Computed values

At the PET-OMat-S+D3(BJ) (machine-learned potential) level, Ga4Te2SeS in P3m1, trigonal shows a lowest zone-center optical phonon frequency (negative if imaginary) of 19.25 cm⁻¹.
According to r2SCAN, Ba3RuMn2O9 in Cm has a magnetic moment of 0.13 μB per atom.
According to PBE, SnGeSi2O8 in Pm, monoclinic (2.5 GPa) has a harmonic mean of the directional hole effective masses of 1.447 m0.
At the PBEsol level, AlPb2TaO6 in Pmm2, orthorhombic shows a harmonic mean of the directional hole effective masses of 0.458 m0.